Relaxed structures from a DFT study of interstitial Li at the perfect basal screw dislocation in GaN (P63mc)

They can include metastable forms and reference structures, such as a clean host or a free molecule. Learned potentials proposed many of the starting structures, and made any amorphous part.

The defect in the dipole's cell (Ga288LiN288, charge +1), relaxed in r2SCAN:
577
Lattice="16.6421 -15.5336 1.5917 16.5744 15.5336 -1.592 0 0 12.7345" pbc="T T T"
N 23.267 7.442 -0.688
Ga 10.367 8.082 -0.627
N 12.208 7.45 -0.474
Ga 21.432 8.095 -0.517
N 21.434 10.045 -0.495
Ga 12.214 10.668 -0.489
N 21.428 4.874 -0.406
Ga 12.217 5.5 -0.416
N 17.738 7.461 -0.407
Ga 15.897 8.097 -0.398
N 15.901 10.044 -0.402
Ga 17.739 10.686 -0.397
N 15.905 4.865 -0.311
Ga 17.737 5.516 -0.321
N 17.736 12.634 -0.323
Ga 15.897 13.27 -0.298
N 12.2 2.26 -0.18
Ga 21.407 2.926 -0.246
N 17.719 2.271 -0.129
Ga 15.885 2.917 -0.141
N 15.927 -0.32 0.141
Ga 17.752 0.323 0.119
N 21.452 -0.326 0.191
Ga 12.236 0.315 0.184
N 3.86 2.278 0.208
Ga 29.745 2.913 0.192
N 17.767 -2.903 0.326
Ga 15.926 -2.272 0.302
Ga 23.261 0.344 0.274
N 26.001 2.245 0.347
N 12.243 -2.92 0.392
Ga 21.466 -2.281 0.412
N 10.427 -0.325 0.38
Ga 10.409 -2.269 0.534
N 23.301 -2.896 0.625
Ga 7.607 2.904 0.561
N 7.614 4.854 0.611
Ga 26.052 5.491 0.627
N 10.402 -5.5 0.653
Ga 23.312 -4.854 0.653
N 27.016 -5.5 0.937
Ga 6.699 -4.846 0.938
Ga 24.201 8.087 0.882
N 6.689 -2.893 0.964
Ga 24.223 2.903 1.023
N 24.219 4.849 0.982
Ga 9.444 5.489 0.965
N 9.434 7.442 0.951
Ga 27.03 -2.271 1.056
N 20.501 7.46 1.091
Ga 13.135 8.088 1.124
N 13.14 10.035 1.109
Ga 20.505 10.685 1.112
N 28.859 -2.919 1.201
Ga 4.853 -2.267 1.174
N 27.048 -0.326 1.207
N 9.391 2.248 1.245
N 13.147 4.858 1.2
Ga 20.502 5.514 1.187
N 14.976 7.454 1.193
Ga 18.663 8.103 1.176
N 18.665 10.049 1.186
Ga 14.977 10.679 1.191
Ga 6.642 0.353 1.319
N 18.664 4.873 1.276
Ga 14.978 5.506 1.265
N 14.977 12.626 1.277
Ga 18.659 13.272 1.277
N 4.836 -0.317 1.39
Ga 28.858 0.318 1.408
N 20.467 2.271 1.394
Ga 13.128 2.912 1.4
Ga 18.644 2.926 1.427
N 32.537 -0.315 1.455
Ga 1.149 0.332 1.48
N 14.963 2.268 1.463
N 15.002 -13.262 1.723
N 18.688 -0.318 1.74
Ga 14.996 0.319 1.714
Ga 20.51 0.333 1.718
Ga 18.68 -12.61 1.751
N 13.175 -0.325 1.792
N 28.814 2.262 1.774
Ga 4.793 2.928 1.84
N 18.698 -10.659 1.911
Ga 15.015 -10.031 1.919
N 15.007 -2.909 1.91
Ga 18.692 -2.274 1.908
Ga 26.992 2.909 1.939
N 13.18 -10.674 1.985
Ga 20.535 -10.021 1.998
N 15.007 -8.08 1.992
Ga 18.693 -7.442 2.007
N 18.695 -5.489 1.999
Ga 15.006 -4.861 1.993
N 20.527 -2.915 1.999
Ga 13.166 -2.275 1.957
N 24.313 -0.317 2.004
Ga 9.439 0.319 1.96
N 6.589 2.244 2.026
N 20.534 -8.07 2.094
Ga 13.167 -7.448 2.06
N 13.17 -5.499 2.075
Ga 20.537 -4.869 2.065
N 9.462 -8.092 2.233
N 9.46 -2.907 2.166
Ga 24.261 -2.263 2.222
N 26.996 4.851 2.177
Ga 6.664 5.489 2.192
Ga 24.239 -7.453 2.299
N 24.248 -5.497 2.265
Ga 9.469 -4.857 2.257
N 7.631 -5.494 2.508
Ga 26.086 -4.86 2.516
Ga 7.637 -2.254 2.546
N 23.266 7.441 2.496
N 26.079 -2.908 2.606
N 10.39 4.85 2.598
Ga 23.273 5.49 2.583
Ga 10.367 8.082 2.557
N 12.209 7.449 2.71
Ga 21.433 8.1 2.664
N 21.435 10.048 2.688
Ga 12.213 10.668 2.695
N 3.922 -2.898 2.765
Ga 29.782 -2.272 2.82
N 7.684 -0.311 2.757
Ga 26.073 0.317 2.804
N 23.194 2.233 2.764
Ga 10.375 2.907 2.835
N 21.427 4.866 2.783
Ga 12.219 5.5 2.768
Ga 17.733 5.525 2.85
N 17.738 7.466 2.775
Ga 15.895 8.098 2.785
N 15.901 10.044 2.782
Ga 17.739 10.686 2.786
Ga 21.404 2.918 2.944
N 15.905 4.866 2.872
N 17.736 12.634 2.861
Ga 15.897 13.269 2.885
N 2.077 -0.312 3.047
N 29.787 -0.322 2.987
Ga 3.901 0.343 3.031
N 12.205 2.262 3.004
N 17.713 2.274 3.037
Ga 15.877 2.919 3.035
Ga 31.611 0.324 3.064
N 17.758 -13.256 3.321
Ga 15.927 -12.617 3.329
N 21.491 -0.362 3.32
N 15.932 -0.318 3.329
Ga 17.757 0.328 3.303
Ga 12.23 0.316 3.363
N 3.86 2.278 3.392
Ga 29.746 2.913 3.376
N 15.938 -10.667 3.498
Ga 17.774 -10.025 3.509
N 17.77 -2.897 3.513
Ga 15.926 -2.273 3.485
Ga 23.291 0.342 3.452
N 26.006 2.246 3.529
N 21.464 -10.654 3.591
Ga 12.255 -10.034 3.6
N 17.771 -8.073 3.593
Ga 15.931 -7.444 3.583
N 15.934 -5.492 3.586
Ga 17.771 -4.855 3.582
N 12.241 -2.92 3.573
Ga 21.482 -2.32 3.576
N 10.424 -0.325 3.561
N 12.238 -8.084 3.659
Ga 21.467 -7.445 3.7
N 21.472 -5.488 3.678
Ga 12.24 -4.868 3.672
Ga 10.407 -2.269 3.716
Ga 7.608 2.904 3.745
Ga 10.398 -7.45 3.81
N 10.401 -5.5 3.836
Ga 23.318 -4.862 3.836
N 23.313 -2.905 3.805
N 7.614 4.854 3.794
Ga 26.057 5.494 3.809
N 23.304 -8.089 3.871
N 27.016 -5.5 4.122
Ga 6.7 -4.844 4.121
N 6.689 -2.891 4.148
Ga 9.444 5.489 4.149
N 9.433 7.442 4.135
Ga 24.203 8.091 4.064
Ga 27.027 -2.272 4.241
Ga 24.236 2.907 4.206
N 24.223 4.854 4.164
N 20.501 7.469 4.273
Ga 13.135 8.087 4.308
N 13.14 10.035 4.293
Ga 20.505 10.686 4.296
N 28.857 -2.918 4.385
Ga 4.853 -2.266 4.358
N 27.041 -0.326 4.394
N 9.392 2.248 4.428
N 13.15 4.858 4.384
Ga 20.507 5.532 4.364
N 14.978 7.453 4.378
Ga 18.661 8.106 4.36
N 18.664 10.05 4.37
Ga 14.977 10.679 4.375
Ga 6.642 0.353 4.502
N 18.664 4.894 4.456
Ga 14.981 5.505 4.451
N 14.977 12.627 4.461
Ga 18.659 13.272 4.461
N 4.836 -0.316 4.574
N 32.537 -0.315 4.639
Ga 28.854 0.317 4.593
N 20.452 2.237 4.617
Ga 13.132 2.912 4.586
Ga 18.614 2.975 4.56
Ga 1.149 0.332 4.664
N 14.974 2.268 4.652
Ga 20.592 0.219 4.839
N 15.003 -13.261 4.907
Ga 18.679 -12.609 4.935
N 18.704 -0.294 4.945
Ga 14.975 0.319 4.885
N 13.163 -0.327 4.971
N 28.815 2.262 4.958
Ga 4.794 2.929 5.023
N 18.698 -10.658 5.095
Ga 15.016 -10.03 5.103
N 15 -2.917 5.087
Ga 13.16 -2.277 5.138
Ga 18.694 -2.275 5.095
Ga 9.44 0.319 5.144
Ga 26.994 2.909 5.125
N 13.18 -10.673 5.169
Ga 20.535 -10.02 5.181
N 15.007 -8.078 5.175
Ga 13.165 -7.449 5.244
Ga 18.695 -7.438 5.191
N 18.698 -5.483 5.183
Ga 15.003 -4.867 5.174
N 20.536 -2.895 5.186
N 24.291 -0.315 5.199
N 6.589 2.245 5.209
N 20.534 -8.069 5.277
N 13.167 -5.501 5.258
Ga 20.541 -4.86 5.253
N 9.46 -2.906 5.349
N 9.463 -8.09 5.416
Ga 9.47 -4.856 5.441
Ga 24.255 -2.263 5.41
N 26.996 4.851 5.362
Ga 6.663 5.489 5.376
Ga 24.239 -7.452 5.484
N 24.246 -5.496 5.452
N 7.632 -5.491 5.69
Ga 26.085 -4.86 5.701
Ga 7.638 -2.254 5.729
N 23.27 7.452 5.679
Ga 10.367 8.082 5.74
N 26.074 -2.907 5.791
N 10.39 4.85 5.781
Ga 23.289 5.507 5.765
N 3.922 -2.898 5.949
N 7.685 -0.311 5.941
N 23.223 2.24 5.936
N 12.209 7.449 5.893
Ga 21.433 8.102 5.851
N 21.435 10.049 5.872
Ga 12.213 10.668 5.879
Ga 29.782 -2.271 6.004
Ga 26.063 0.317 5.993
Ga 10.376 2.907 6.018
N 21.436 4.898 5.958
Ga 12.219 5.5 5.951
Ga 17.734 5.527 6.048
N 17.739 7.466 5.96
Ga 15.896 8.099 5.969
N 15.901 10.045 5.965
Ga 17.739 10.687 5.97
N 17.736 12.635 6.044
Ga 21.48 2.978 6.109
N 15.912 4.857 6.057
Ga 15.897 13.27 6.069
N 2.077 -0.312 6.23
N 29.785 -0.323 6.17
Ga 3.901 0.343 6.215
Ga 31.611 0.324 6.248
N 12.205 2.26 6.186
Ga 15.894 2.912 6.229
Li 19.533 1.567 6.256
N 17.749 2.258 6.256
N 17.758 -13.256 6.505
Ga 15.927 -12.616 6.513
N 15.87 -0.344 6.509
Ga 17.657 0.247 6.507
N 21.442 -0.312 6.57
Ga 12.231 0.315 6.55
N 3.86 2.278 6.575
Ga 29.747 2.913 6.561
N 15.938 -10.666 6.682
Ga 17.774 -10.024 6.692
N 17.762 -2.895 6.694
Ga 15.905 -2.3 6.671
N 10.424 -0.325 6.746
Ga 23.268 0.346 6.653
N 26.009 2.245 6.715
N 21.464 -10.654 6.774
Ga 12.255 -10.034 6.785
N 12.238 -8.084 6.843
N 17.771 -8.071 6.776
Ga 15.93 -7.443 6.768
N 15.931 -5.49 6.771
Ga 17.77 -4.857 6.766
N 12.242 -2.92 6.758
Ga 21.468 -2.283 6.785
Ga 21.467 -7.443 6.884
N 21.471 -5.485 6.862
Ga 12.24 -4.868 6.856
Ga 10.407 -2.269 6.901
Ga 7.608 2.904 6.928
Ga 10.398 -7.449 6.995
N 10.401 -5.499 7.02
Ga 23.313 -4.853 7.021
N 23.301 -2.894 6.992
N 7.614 4.854 6.977
Ga 26.057 5.493 6.995
N 23.303 -8.089 7.054
N 27.015 -5.499 7.306
Ga 6.7 -4.844 7.305
N 6.689 -2.891 7.332
N 24.222 4.853 7.348
Ga 9.444 5.49 7.332
N 9.433 7.443 7.318
Ga 24.203 8.091 7.252
Ga 27.026 -2.271 7.425
Ga 24.24 2.906 7.402
Ga 4.854 -2.266 7.541
N 20.5 7.467 7.457
Ga 13.135 8.088 7.492
Ga 18.661 8.106 7.546
N 13.14 10.035 7.476
Ga 20.505 10.686 7.481
N 28.856 -2.918 7.569
N 27.039 -0.326 7.578
N 9.393 2.248 7.611
N 13.15 4.858 7.567
Ga 14.98 5.505 7.634
Ga 20.503 5.527 7.559
N 14.978 7.453 7.56
N 18.664 10.051 7.553
Ga 14.976 10.68 7.558
N 14.976 12.627 7.644
Ga 18.659 13.272 7.644
Ga 6.643 0.353 7.685
N 20.444 2.274 7.748
N 18.657 4.899 7.653
N 4.837 -0.316 7.757
N 32.537 -0.315 7.822
Ga 1.149 0.332 7.847
Ga 28.853 0.317 7.777
N 14.973 2.266 7.833
Ga 13.132 2.912 7.767
Ga 18.596 2.989 7.887
N 15.003 -13.262 8.09
Ga 18.68 -12.609 8.118
N 18.684 -0.309 8.1
Ga 14.974 0.319 8.097
N 28.815 2.261 8.143
N 13.161 -0.327 8.161
Ga 20.537 0.295 8.169
Ga 4.794 2.928 8.207
N 18.698 -10.658 8.278
Ga 15.016 -10.03 8.287
N 14.999 -2.916 8.283
Ga 13.159 -2.277 8.327
Ga 18.688 -2.277 8.282
Ga 9.44 0.319 8.329
Ga 26.995 2.908 8.31
N 13.18 -10.674 8.353
Ga 20.535 -10.02 8.365
N 15.007 -8.079 8.359
Ga 13.166 -7.449 8.428
Ga 18.694 -7.439 8.375
N 13.167 -5.501 8.443
N 18.697 -5.484 8.366
Ga 15.003 -4.867 8.365
Ga 20.539 -4.859 8.438
N 20.53 -2.897 8.376
N 24.292 -0.314 8.382
N 6.59 2.244 8.392
N 20.534 -8.069 8.46
N 9.461 -2.906 8.534
N 26.997 4.85 8.547
N 9.463 -8.091 8.601
N 24.245 -5.494 8.634
Ga 9.47 -4.856 8.626
Ga 24.253 -2.261 8.595
Ga 6.664 5.489 8.559
Ga 24.238 -7.451 8.667
N 7.632 -5.491 8.876
Ga 26.084 -4.859 8.884
Ga 7.638 -2.254 8.913
N 23.266 7.443 8.863
Ga 10.367 8.082 8.923
N 26.073 -2.906 8.975
N 10.39 4.85 8.964
Ga 23.272 5.492 8.951
Ga 21.432 8.099 9.036
N 3.922 -2.898 9.133
N 7.685 -0.311 9.125
N 23.191 2.235 9.115
N 21.426 4.87 9.141
Ga 12.219 5.5 9.135
N 12.209 7.449 9.076
N 17.736 7.472 9.147
N 15.9 10.046 9.149
N 21.435 10.048 9.056
Ga 12.213 10.669 9.062
Ga 29.781 -2.271 9.188
Ga 26.062 0.318 9.177
Ga 10.375 2.907 9.201
N 15.903 4.867 9.241
Ga 17.729 5.535 9.245
Ga 15.894 8.1 9.153
Ga 17.739 10.686 9.155
N 17.736 12.634 9.228
Ga 21.402 2.924 9.306
Ga 15.898 13.269 9.252
N 2.078 -0.312 9.414
N 29.785 -0.323 9.353
Ga 3.901 0.343 9.398
Ga 31.61 0.324 9.431
N 12.204 2.261 9.369
N 17.705 2.277 9.447
Ga 15.871 2.92 9.421
N 17.758 -13.256 9.688
Ga 15.927 -12.617 9.697
N 15.925 -0.319 9.691
Ga 12.23 0.317 9.738
Ga 17.749 0.327 9.678
Ga 29.746 2.913 9.745
N 21.459 -0.331 9.771
Ga 23.271 0.344 9.84
N 3.861 2.278 9.758
N 15.938 -10.667 9.865
Ga 17.774 -10.025 9.876
N 12.241 -2.92 9.944
N 17.765 -2.902 9.877
Ga 15.923 -2.273 9.855
N 10.424 -0.326 9.931
N 25.997 2.247 9.895
N 21.464 -10.654 9.958
Ga 12.255 -10.034 9.969
N 12.238 -8.084 10.027
N 17.771 -8.073 9.959
Ga 15.93 -7.445 9.952
N 15.932 -5.493 9.956
N 21.471 -5.488 10.045
Ga 12.24 -4.868 10.041
Ga 17.769 -4.858 9.951
Ga 21.468 -2.289 9.975
Ga 21.467 -7.444 10.067
Ga 10.407 -2.269 10.086
Ga 7.608 2.904 10.111
N 23.304 -8.089 10.238
Ga 10.398 -7.45 10.179
N 10.401 -5.5 10.204
Ga 23.313 -4.855 10.205
N 23.303 -2.897 10.177
N 7.614 4.854 10.161
Ga 26.052 5.491 10.178
Ga 24.201 8.087 10.434
N 27.015 -5.499 10.489
Ga 6.7 -4.844 10.489
N 6.689 -2.891 10.516
N 24.218 4.851 10.531
Ga 9.444 5.489 10.515
N 9.433 7.442 10.501
Ga 27.025 -2.27 10.609
Ga 24.218 2.904 10.576
N 20.5 7.461 10.64
Ga 4.854 -2.266 10.725
Ga 20.501 5.516 10.739
N 14.976 7.455 10.745
Ga 13.134 8.088 10.676
Ga 18.663 8.105 10.732
N 13.14 10.035 10.659
N 18.665 10.051 10.738
Ga 14.977 10.679 10.743
Ga 20.505 10.685 10.664
N 28.856 -2.918 10.752
N 27.04 -0.324 10.761
N 9.392 2.248 10.794
N 13.146 4.858 10.751
N 18.663 4.874 10.828
Ga 14.976 5.508 10.82
N 14.977 12.627 10.828
Ga 18.659 13.272 10.828
N 4.837 -0.316 10.941
Ga 6.643 0.352 10.869
N 20.464 2.271 10.936
N 32.538 -0.315 11.005
Ga 1.15 0.331 11.031
Ga 28.853 0.317 10.96
N 14.96 2.268 11.021
Ga 13.126 2.913 10.955
Ga 18.643 2.927 11.006
N 15.003 -13.262 11.274
Ga 18.68 -12.61 11.302
N 13.172 -0.325 11.342
N 18.686 -0.317 11.285
Ga 14.993 0.319 11.269
Ga 20.509 0.336 11.304
N 28.811 2.262 11.325
Ga 4.794 2.928 11.39
N 13.18 -10.674 11.537
N 18.698 -10.659 11.462
Ga 15.016 -10.031 11.471
Ga 20.535 -10.021 11.548
N 15.007 -8.08 11.543
Ga 15.005 -4.862 11.546
N 15.005 -2.91 11.461
Ga 13.165 -2.275 11.509
Ga 18.691 -2.272 11.462
Ga 9.441 0.319 11.513
Ga 26.987 2.908 11.491
N 20.534 -8.071 11.644
Ga 13.167 -7.448 11.612
Ga 18.694 -7.441 11.559
N 13.169 -5.5 11.627
N 18.697 -5.488 11.55
Ga 20.538 -4.863 11.622
N 20.528 -2.907 11.56
N 24.298 -0.316 11.564
N 6.59 2.244 11.576
N 9.46 -2.907 11.718
N 26.994 4.849 11.729
Ga 6.664 5.488 11.742
N 9.462 -8.092 11.784
N 24.246 -5.495 11.818
Ga 9.469 -4.857 11.809
Ga 24.254 -2.262 11.779
Ga 24.238 -7.451 11.851
N 7.631 -5.494 12.059
Ga 26.084 -4.859 12.068
Ga 7.638 -2.254 12.098
N 10.389 4.85 12.148
Ga 23.272 5.491 12.134
N 26.075 -2.907 12.159
N 3.922 -2.898 12.317
N 7.686 -0.311 12.309
N 23.196 2.236 12.302
Ga 29.783 -2.271 12.37
Ga 26.062 0.317 12.362
Ga 10.373 2.907 12.385
N 29.788 -0.322 12.535
N 2.077 -0.312 12.597
Ga 3.901 0.343 12.582
Ga 31.612 0.324 12.614
N 17.758 -13.256 12.872
Ga 15.927 -12.617 12.881
N 15.938 -10.667 13.049
N 21.464 -10.655 13.142
Ga 17.774 -10.025 13.059
N 17.77 -8.074 13.143
Ga 15.93 -7.444 13.135
N 15.932 -5.492 13.138
Ga 17.77 -4.858 13.133
Ga 12.253 -10.034 13.152
N 12.238 -8.084 13.21
Ga 21.468 -7.448 13.25
N 21.472 -5.494 13.227
Ga 12.241 -4.867 13.224
N 23.304 -8.091 13.421
Ga 10.397 -7.451 13.362
